[HSE06] In2NZr6 (Fm-3m), O substitutional on N, site fraction 1/4: substitutional energy = -1.9 eV